First-principles data

We ran r²SCAN on W at an interstitial site in zinc-blende gallium arsenide (space group F-43m) (charge 0, atom: As with 4 Ga at 2.44 to 2.50 Å and 1 W at 2.85 Å, 2.9 Å from the defect) and found that its ground-state q_Bader(As) is -0.72 e and its Bader charge difference Δq of As (defective minus pristine crystal) is -0.05 e.